1. H2_ads → 2 H_ads on Mo(110) (N(CH3)2 precoverage = 4.5 nm⁻²), periodic surface cell of 1.12 square nanometres: RPBE//rev-vdW-DF2 (remark: the layer rearranges into a higher form than its reference, and a lower one may exist; any barrier to entering the layer is left out; no saddle, as the path falls straight to the products) energy of the proposed path's top relative to the gas-phase reactant 0.31 eV
2. reaction Sc(Me-amd)Cp2* → Sc(Me-amd)(Cp)* + (Cp)* on Al/Sc-terminated Al3Sc(111) precovered with 6.9 H per nm², 2.03 nm² cell, Me-amd: N,N'-dimethylacetamidinate: optB88-vdW//rev-vdW-DF2 (remark: the same calculation in rev-vdW-DF2 missed its lab check on clean surfaces' barriers; the search may have missed a lower arrangement of the layer; the barrier may be far too high, as the top wasn't joined to the reactant; any barrier to entering the layer is left out; no saddle, as the path falls straight to the products) energy of the proposed path's top relative to the gas-phase reactant -0.41 eV
3. the reaction RuCl2(CO)3* → RuCl(CO)3* + Cl* on Al-terminated RuAl(100) precovered with 1.9 CH3CH(CH2)CH3 per nm², 1.07 nm² cell: rev-vdW-DF2 (remark: this method missed its lab check on clean surfaces' barriers; no saddle was found on the path) energy of the proposed path's top relative to the gas-phase reactant -4.38 eV
4. Al(CH3)2Cl* → Al(CH3)2* + Cl* on Al/Co-terminated CoAl(110) with 6.6 Cl/nm² preadsorbed, periodic surface cell of 0.91 square nanometres: optB88-vdW//rev-vdW-DF2 (remark: the same calculation in rev-vdW-DF2 missed its lab check on clean surfaces' barriers; the program warned about an electronic state; the layer rearranges into a higher form than its reference, and a lower one may exist; any barrier to entering the layer is left out; no saddle, and the path may rise further) energy of the proposed path's top relative to the gas-phase reactant 0.12 eV
5. splitting of Al(CH3)2F* into co-products Al(CH3)F* and CH3* on the (100) face of rhodium: optB88-vdW//rev-vdW-DF2 (remark: the same calculation in rev-vdW-DF2 missed its lab check; no saddle, as the path falls straight to the products; a reactant or product has no intact minimum) energy of the proposed path's top relative to the gas-phase reactant -1.18 eV
6. O3* → O2* + O* on Ru(0001) precovered with 9.8 O/nm², periodic surface cell of 1.02 square nanometres: rev-vdW-DF2 (remark: this method missed its lab check on clean surfaces' barriers; any barrier to entering the layer is left out; no saddle was found on the path) energy of the proposed path's top relative to the gas-phase reactant -2.65 eV
7. SiFI3* dissociation to SiFI2* and I* on C54-phase TiSi2(131) with mixed Si/Ti termination (indexed with a < b < c): RPBE//rev-vdW-DF2 (remark: it probably has a faster way to split; no saddle, as the path falls straight to the products) energy of the proposed path's top relative to the gas-phase reactant -1.04 eV